Calculations on the point defect $\mathrm{N_{i}}$[0] in hexagonal Ge4 La1 Rh6 (P-6m2) (33-atom simulation cell, with respect to the elemental phases) with r²SCAN yield a formation energy of 2.25 eV.

Calculations on Si substituting for Al (site 4 of 6) in Ru2NiAgAl6 (C2) (1 in 18) with GGA-PBEsol yield an electronic DOS in a window of about ±0.4 eV centered on the Fermi energy of 0.302 states/eV per atom.

Calculations on the point defect $\mathrm{V_{Se}}$[0] in tetragonal Pd5 Se1 Sn1 (P4/mmm) (supercell size: 28 atoms) with HISS yield an electronic DOS in a window of about ±0.4 eV centered on the Fermi energy of 0.325 states/eV per atom.

Calculations on a neutral Ca interstitial in Ca3FeN3 (P63/m) (28-atom cell) with LDA yield an electronic DOS in a window of about ±0.4 eV centered on the Fermi energy of 0.438 states/eV per atom, a cell spin magnetic moment of 0.002 μ_B and a maximum site-projected spin moment of 2.641 μ_B.

With WC, we obtain for the (11-20) face of trigonal La1 O6 Pb1 Sb1 (P312) (10.9 Å thick) (remark: doubtful: it includes the strain energy of another functional's geometry) a surface energy γ of 1.06 J m-2.

Calculations on orthorhombic Au1 Ru2 Y5 (Fmmm) with vdW-DF3-opt1 yield an electronic DOS in a window of about ±0.4 eV centered on the Fermi energy of 0.802 states/eV per atom.

With LDA, we obtain for the point defect $\mathrm{Pt_{Bi}}$ in alpha-Bi$_2$Se$_3$ (1 out of 14) (remark: doubtful: it includes the strain energy of another functional's geometry) a substitutional energy of 1.52 eV.

Calculations on the point defect $\mathrm{Pt_{Ag}}$ in rhombohedral Ag2 Ba4 Ga1 (R-3m) (1 out of 8) with r²SCAN yield an electronic DOS in a window of about ±0.4 eV centered on the Fermi energy of 0.750 states/eV per atom.

Calculations on the point defect $\mathrm{Hf_{Ti}}$ (next to 1 Ti, 12 V and 3 Zr) in trigonal Ti3 V8 Zr1 (P3m1) (1 out of 9) with PET-OMat-S (machine-learned potential) yield a substitutional energy of -0.17 eV.

Calculations on the point defect $\mathrm{V_{Se}}$[0] in trigonal Pd2 Se3 Sn1 (P-3) (supercell size: 36 atoms) with LDA yield an electronic DOS in a window of about ±0.4 eV centered on the Fermi energy of 0.462 states/eV per atom.

With WC, we obtain for the (001) face of monoclinic Au1 Ba1 Bi1 Se3 (P2$_1$/m) (9.1 Å thick) a VBM depth below vacuum of 5.04 eV.

With HSE, we obtain for the (001) face of monoclinic Ni1 Si2 V2 (C2/m) (7.6 Å thick) (remark: doubtful: it includes the strain energy of another functional's geometry) a surface energy γ of 2.64 J m-2.

With r2SCAN+rVV10, we obtain for the (001) face of monoclinic O1 S2 Y2 (P2$_1$/c) (10.1 Å thick) a VBM depth below vacuum of 6.30 eV.

With PBEsol+D3(BJ), we obtain for monoclinic Ga2 In2 S1 Se3 (Pm) a hole conductivity effective mass (directional harmonic mean) of 0.264 m₀.

Calculations on Sc4Co3Ga (P4/mmm) with GGA-PBEsol yield a lattice parameter a of 3.110 Å and a lattice parameter c of 12.80 Å.

Calculations on tetragonal Co2 Hf3 Rh1 (P4/mmm) with HSE yield an electronic DOS in a window of about ±0.2 eV centered on the Fermi energy of 0.407 states/eV per atom, a spin polarization ratio near the Fermi energy of 51.35 % and a maximum site-projected spin moment of 1.753 μ_B.